| Formula | System | Theory | Remark | pKa value at 25 °C |
|---|---|---|---|---|
| solution-phase equilibrium [Pb(C₂H₇O₇P₂)(H₂O)₄]⁺ ⇄ [Pb(C₂H₆O₇P₂)(H₂O)₃] + H⁺ + H₂O (solvent: water) | ligand, in any protonation state: 1-hydroxyethane-1,1-diphosphonate | PBE0-D3(BJ)/SMD//B3LYP-D4 with no outer waters and a literature proton hydration energy | the same calculation in ωB97M-V/SMD missed its lab check; the method's mean absolute error on like measurements is 4.1 log units | -1.9 |
| loss of H⁺ from the neutral complex [Ti(C₂H₄NO₂)₂(OH)₂] to give [TiO(C₂H₄NO₂)₂(OH)]⁻ in water | ligand, in any protonation state: glycinate | LC-ωPBE-D3(BJ)/SMD//B3LYP-D4 with no outer waters and a literature proton hydration energy | the same calculation in ωB97M-V/SMD missed its lab check; the method's mean absolute error on like measurements is 4.1 log units | 8.0 |
| reaction [Cd(C₆H₄O₂)(H₂O)₃](aq) ⇌ [Cd(C₆H₄O₂)(OH)(H₂O)]⁻(aq) + H₂O + H⁺(aq) | ligand, in any protonation state: catecholate | r2SCAN-D4/SMD//B3LYP-D4 with no outer waters and a literature proton hydration energy | the same calculation in ωB97M-V/SMD missed its lab check; the method's mean absolute error on like measurements is 4.0 log units | 11.4 |
| loss of H⁺ from the neutral complex [Mn(C₃H₂O₄)(H₂O)₄] to give [Mn(C₃H₂O₄)(OH)(H₂O)₃]⁻ in water | ligand, in any protonation state: malonate | LC-ωPBE-D3(BJ)/SMD//B3LYP-D4 with no outer waters and a literature proton hydration energy | the same calculation in ωB97M-V/SMD missed its lab check; the method's mean absolute error on like measurements is 4.1 log units | 16.7 |
| dissociation equilibrium [Hg(C₂H₈N₂)(H₂O)₃]²⁺ ⇄ H⁺ + [Hg(C₂H₈N₂)(OH)(H₂O)]⁺ + H₂O in aqueous medium | ligand, in any protonation state: ethylenediamine | LC-ωPBE-D3(BJ)/SMD//B3LYP-D4 with no outer waters and a literature proton hydration energy | the same calculation in ωB97M-V/SMD missed its lab check; the method's mean absolute error on like measurements is 4.1 log units | 1.3 |
| acid dissociation [Pb(H₂PO₄)(H₂O)₄]⁺ ⇌ [Pb(HPO₄)(H₂O)₄] + H⁺ in water | ligand, in any protonation state: phosphate | LC-ωPBE-D3(BJ)/SMD//B3LYP-D4 with no outer waters and a literature proton hydration energy | the same calculation in ωB97M-V/SMD missed its lab check; the method's mean absolute error on like measurements is 4.1 log units | 5.9 |
| reaction [CeF₄(H₂O)₄](aq) ⇌ [CeF₄(OH)(H₂O)₂]⁻(aq) + H₂O + H⁺(aq) | - | r2SCAN-D4/SMD//B3LYP-D4 with no outer waters and a literature proton hydration energy | the same calculation in ωB97M-V/SMD missed its lab check; the method's mean absolute error on like measurements is 4.0 log units | 7.0 |
| dissociation equilibrium [Bi(NO₃)(H₂O)₇]²⁺ ⇄ H⁺ + [Bi(NO₃)(OH)(H₂O)₅]⁺ + H₂O in aqueous medium | ligand, in any protonation state: nitrate | LC-ωPBE-D3(BJ)/SMD//B3LYP-D4 with no outer waters and a literature proton hydration energy | the same calculation in ωB97M-V/SMD missed its lab check; the method's mean absolute error on like measurements is 4.1 log units | 0.1 |